Simulation summary

Na2O3Re (No. 193)
functional: r²SCAN
ω_max: 862 1/cm
⟨ωph⟩: 315 1/cm
Debye temperature ΘD based on the mean phonon frequency ⟨ω⟩: 605 K
maximum phonon gap: 331 1/cm
zero-point energy: 58.7 meV/atom
mass-specific isochoric heat capacity at 298 K: 0.431 kJ/(kg K)

AgBSe2 (No. 2)
functional: r2SCAN+rVV10
ω_max: 855 1/cm
⟨ωph⟩: 234 1/cm
Debye temperature ΘD based on the mean phonon frequency ⟨ω⟩: 448 K
maximum phonon gap: 219 1/cm
zero-point energy: 43.5 meV/atom
mass-specific isochoric heat capacity at 298 K: 0.310 kJ/(kg K)

AgO8W2Y (No. 13)
functional: r²SCAN
ω_max: 912 1/cm
highest Γ-point LO phonon wavenumber: 912 1/cm
⟨ωph⟩: 358 1/cm
Debye temperature ΘD based on the mean phonon frequency ⟨ω⟩: 687 K
maximum phonon gap: 32 1/cm
zero-point energy: 66.6 meV/atom

CaCuO3Sr (No. 12)
functional: r²SCAN
ω_max: 632 1/cm
highest Γ-point LO phonon wavenumber: 632 1/cm
⟨ωph⟩: 282 1/cm
Debye temperature ΘD based on the mean phonon frequency ⟨ω⟩: 542 K
maximum phonon gap: 0 1/cm
zero-point energy: 52.5 meV/atom

In2Se4Te (No. 87)
functional: r2SCAN+rVV10
ω_max: 245 1/cm
⟨ωph⟩: 126 1/cm
Debye temperature ΘD based on the mean phonon frequency ⟨ω⟩: 242 K
maximum phonon gap: 0 1/cm
zero-point energy: 23.5 meV/atom
mass-specific isochoric heat capacity at 298 K: 0.250 kJ/(kg K)

Ca3Gd4O9 (No. 146)
functional: r²SCAN
ω_max: 643 1/cm
⟨ωph⟩: 271 1/cm
Debye temperature ΘD based on the mean phonon frequency ⟨ω⟩: 520 K
maximum phonon gap: 20 1/cm
zero-point energy: 50.4 meV/atom
mass-specific isochoric heat capacity at 298 K: 0.378 kJ/(kg K)

Y3BiS6 (R-3)
functional: r2SCAN+rVV10
ω_max: 346 1/cm
highest Γ-point LO phonon wavenumber: 346 1/cm
⟨ωph⟩: 184 1/cm
Debye temperature ΘD based on the mean phonon frequency ⟨ω⟩: 353 K
maximum phonon gap: 0 1/cm
zero-point energy: 34.2 meV/atom

CuGeO3 (No. 148)
functional: r²SCAN
ω_max: 874 1/cm
highest Γ-point LO phonon wavenumber: 872 1/cm
⟨ωph⟩: 392 1/cm
Debye temperature ΘD based on the mean phonon frequency ⟨ω⟩: 753 K
maximum phonon gap: 107 1/cm
zero-point energy: 73.0 meV/atom

K2O6Si2Zn (No. 20)
functional: r²SCAN
ω_max: 1081 1/cm
highest Γ-point LO phonon wavenumber: 1079 1/cm
⟨ωph⟩: 413 1/cm
Debye temperature ΘD based on the mean phonon frequency ⟨ω⟩: 791 K
maximum phonon gap: 95 1/cm
zero-point energy: 76.7 meV/atom

calciotantite (CaO11Ta4)
functional: r²SCAN
ω_max: 913 1/cm
highest Γ-point LO phonon wavenumber: 908 1/cm
⟨ωph⟩: 374 1/cm
Debye temperature ΘD based on the mean phonon frequency ⟨ω⟩: 717 K
maximum phonon gap: 20 1/cm
zero-point energy: 69.5 meV/atom

Fe2Si (P-3m1)
functional: r²SCAN
ω_max: 400 1/cm
⟨ωph⟩: 280 1/cm
Debye temperature ΘD based on the mean phonon frequency ⟨ω⟩: 537 K
maximum phonon gap: 0 1/cm
zero-point energy: 52.1 meV/atom
mass-specific isochoric heat capacity at 298 K: 0.457 kJ/(kg K)

Co3O7Zn (No. 148)
functional: r2SCAN+U
ω_max: 724 1/cm
highest Γ-point LO phonon wavenumber: 712 1/cm
⟨ωph⟩: 433 1/cm
Debye temperature ΘD based on the mean phonon frequency ⟨ω⟩: 831 K
maximum phonon gap: 14 1/cm
zero-point energy: 80.6 meV/atom